[binary-encounter-Bethe (BEB) theory on Hartree-Fock orbitals with an ωB97M-V threshold] gaseous InCl2, name: indium dichloride (remark: not checked against measurements): electron-impact ionization rate coefficient (Maxwellian electrons, kT = 2 eV) = 2.6e-16 m³/s, electron-impact ionization rate coefficient (Maxwellian electrons, kT = 3 eV) = 2.2e-15 m³/s, electron-impact ionization rate coefficient (Maxwellian electrons, kT = 5 eV) = 1.4e-14 m³/s, electron-impact ionization rate coefficient (Maxwellian electrons, kT = 10 eV) = 7.3e-14 m³/s